Simulation summary

When monoclinic calcium ruthenium oxide (Ca3RuO6) in P21/c is calculated with r²SCAN, the log moment slope with log volume is 0.12 and the hydrostatic bulk modulus is 129 GPa.

We ran r²SCAN on trigonal intermetallic NiPd7Pt4 in P-3m1 and found that its log moment slope with log volume is 3.75 and its hydrostatic bulk modulus is 208 GPa.

When tetragonal intermetallic Fe2CoPd9 in P4/mmm is calculated with r²SCAN, the log moment slope with log volume is 0.08 and the hydrostatic bulk modulus is 183 GPa.

When trigonal ordered Ta0.75Nb0.25Mn2 in P3m1 is calculated with r²SCAN, the log moment slope with log volume is 1.96 and the hydrostatic bulk modulus is 117 GPa.

We ran r²SCAN on tetragonal intermetallic Ti3Au5 in P4/mmm and found that its log moment slope with log volume is 1.63 and its hydrostatic bulk modulus is 156 GPa.

We ran r²SCAN on tetragonal intermetallic Zr4Fe in I4/m and found that its log moment slope with log volume is 2.54 and its hydrostatic bulk modulus is 96.3 GPa.

When monoclinic C6H10EuN3O11P2 in C2/c is calculated with r²SCAN+rVV10, the log moment slope with log volume is 0.05 and the hydrostatic bulk modulus is 30.4 GPa.

When orthorhombic manganese nickel phosphide (Mn3NiP2) in Pmc21 is calculated with r²SCAN, the log moment slope with log volume is 1.16 and the hydrostatic bulk modulus is 97.5 GPa.

We ran r²SCAN on tetragonal intermetallic TiV2Ir in P42/mmc and found that its log moment slope with log volume is 2.63 and its hydrostatic bulk modulus is 225 GPa.

When orthorhombic intermetallic V6MnFe5 in Immm is calculated with r²SCAN, the log moment slope with log volume is 1.97 and the hydrostatic bulk modulus is 112 GPa.

We ran r²SCAN on cubic cobalt gallium sulfide (Co4GaS8) in F-43m and found that its log moment slope with log volume is 0.42 and its hydrostatic bulk modulus is 85.4 GPa.

We ran r²SCAN on cubic cobalt gallium carbide (Co3GaC) in Pm-3m and found that its log moment slope with log volume is 1.35 and its hydrostatic bulk modulus is 222 GPa.

When monoclinic scandium cobalt silicide (Sc2CoSi2) in C2/m is calculated with r²SCAN, the log moment slope with log volume is 2.72 and the hydrostatic bulk modulus is 121 GPa.

When tetragonal intermetallic V8Sn in I4/mmm is calculated with r²SCAN, the log moment slope with log volume is 15.3 and the hydrostatic bulk modulus is 162 GPa.

We ran r²SCAN on orthorhombic intermetallic Zr8Co3Au in C222 and found that its log moment slope with log volume is 12.8 and its hydrostatic bulk modulus is 96.0 GPa.

We ran r²SCAN on Sc2Co2Sn in Cmmm and found that its log moment slope with log volume is 1.20 and its hydrostatic bulk modulus is 95.8 GPa.

We ran r²SCAN on trigonal intermetallic Ta3Mn8In in P3m1 and found that its log moment slope with log volume is 2.22 and its hydrostatic bulk modulus is 103 GPa.

We ran r²SCAN on MoCoPt6 in C2/m and found that its log moment slope with log volume is 0.63 and its hydrostatic bulk modulus is 260 GPa.

We ran r²SCAN on hexagonal intermetallic Sc3Ga in P63/mmc and found that its log moment slope with log volume is 0.32 and its hydrostatic bulk modulus is 70.3 GPa.

We ran r²SCAN on orthorhombic intermetallic CeNiSn in Pnma and found that its log moment slope with log volume is 1.12 and its hydrostatic bulk modulus is 72.2 GPa.

We ran r²SCAN on CuMnCrSe4 in Imma and found that its log moment slope with log volume is 0.79 and its hydrostatic bulk modulus is 75.8 GPa.

We ran r²SCAN on tetragonal erbium iron silicide (Er2Fe3Si5) in P4/mnc (remark: 4f moments left out) and found that its log moment slope with log volume is 8.94 and its hydrostatic bulk modulus is 139 GPa.

When tetragonal barium cobalt phosphide (BaCo2P4) in I4/mmm is calculated with r²SCAN, the log moment slope with log volume is 4.18 and the hydrostatic bulk modulus is 109 GPa.

We ran r²SCAN on Ba8Zn in Fmmm and found that its log moment slope with log volume is 0.29 and its hydrostatic bulk modulus is 7.1 GPa.